First-principles data

According to PET-MAD-S 1.6 (machine-learned potential), the (0001) CaMg2Sb2 surface [P-3m1] (22.4 Å thick layer) has a surface energy per unit area of 0.59 J/m^2.
At the GGA-PBE level, ILi4N [R-3m] shows a lattice parameter a of 3.873 Å and a length of lattice vector c of 21.86 Å.
At the DFT-LDA level, the (110) zinc-blende copper monochloride surface [F-43m] (11.5 Å thick layer) (remark: doubtful: the cells may differ in a second way, such as a distortion that only some of them made, so their differences needn't come from the stated change) shows an ionization energy of 5.67 eV.
At the RPBE level, a (001)-oriented surface of titanium(III) nitride (TiN) (12.6 Å thick layer) shows a work function Φ of 2.67 eV. As measured, TiN (Fm-3m) has a work function of 3.74 eV (approximate value).